First-principles data

compound & space group & case & functional & remark & effective mode energy in charge state +6, one-dimensional +6/+5 configuration coordinate [meV] & reorganization energy in charge state +5, from the optimized geometry of charge state +6 [eV] & Huang–Rhys factor in charge state +5, starting from the geometry of charge state +6 & effective mode energy in charge state +5, one-dimensional +6/+5 configuration coordinate [meV] & FWHM at 0 K of the luminescence from electron capture by a centre of charge +6 [eV] \\
\hline
MgO & Fm-3m & C on O's site, net spin 0 μB at charge +6 and 1 μB at charge +5 & r2SCAN meta-GGA & it has rearranged away from the named sites; one charge is never the lowest (negative U); an unsure charge correction; one charge would lose its carrier to a band; such values missed their lab check & 64 & 2.13 & 29 & 71 & 0.76 \\